Simulation summary

Be3PoTe2 (Imm2) by r²SCAN+rVV10 -> magnetic moment 0.00 Bohr magnetons per atom